Calculated properties

At the DFT-HSE06 level, Cl incorporated on the S sublattice in beta-gallium monosulfide (P6_3/mmc, No. 194) shows a transition level above valence band (+1/0) of 1.66 eV, a transition level below conduction band (+1/0) of 0.74 eV, a transition level above valence band (0/-1) of 1.81 eV and a transition level below conduction band (0/-1) of 0.59 eV.